First-principles data

Crystal	Case	Method	Remark	Result
bare TiN(100)	reaction [C4H10N]* + Mo(CO)6 → [C4H10N]Mo(CO)5* + CO at a full inhibitor layer of butylamine (bound by BuNH2 → C4H10N* + ½ H2; 5.6 per nm²), 1.78 nm² cell	r2SCAN+rVV10	not checked against measurements; from a constrained structure, not a true saddle; its electronic state is in doubt	surface reaction barrier starting from the adsorbed state 3.65 eV
aminated (001) surface of monoclinic HfO2 with bridging NH2 and OH densities of 3.8 and 3.8 nm⁻², respectively	reaction MoCl5 → MoCl4* + Cl*, in-plane cell area 1.06 nm²	rev-vdW-DF2//r2SCAN+rVV10	r2SCAN+rVV10 missed its lab check on barriers; a higher saddle may lie on the way; an unconfirmed saddle; the adsorbed molecule has a nearly broken bond; the saddle may be that of another motion; the slab has a lower form	surface reaction barrier starting from the adsorbed state 0.11 eV
amorphous SiO2 with 4.1 OH per 100 Å² of surface	reaction C10H23OSi* + H* → C10H24OSi at a full inhibitor layer of (dimethylamino)dimethyl(octyl)silane (bound by SiMe2(nOct)(NMe2) + H* → SiC10H23* + C2H7N; 2.8 per nm²), in-plane cell area 1.45 nm²	ωB97M-V//r2SCAN+rVV10	r2SCAN+rVV10 missed its lab check on layers' densities and losses; a higher saddle may lie on the way; an unconfirmed saddle; one patch of a glass that a learned potential made; the slab has a lower form	ΔE‡ 1.71 eV
bare Ru(0001)	reaction Hf(MeCp)2Me2 → HfC7H10* + C6H7* + CH3* (in which further bonds part too; Hf(MeCp)2Me2 = dimethylbis(methylcyclopentadienyl)hafnium), 1.57 nm² cell	rev-vdW-DF2//r2SCAN+rVV10	r2SCAN+rVV10 missed its lab check on barriers; a higher saddle may lie on the way; a lower path may exist; other bonds change too; the adsorbed molecule has a nearly broken bond; the saddle may be that of another motion	surface reaction barrier starting from the adsorbed state 0.07 eV
(0001) surface of β-Si3N4 bearing 6.0 Si-H bonds and 6.0 NH groups per square nanometer	reaction Si-H* + Ru(EtCp)2 → Si-Ru(EtCp)* + EtCpH (Ru(EtCp)2 = bis(ethylcyclopentadienyl)ruthenium), in-plane cell area 1.50 nm²	r2SCAN+rVV10	this method missed its lab check on barriers	surface reaction barrier starting from the adsorbed state 2.69 eV; transition-state energy relative to the separated reactants 1.94 eV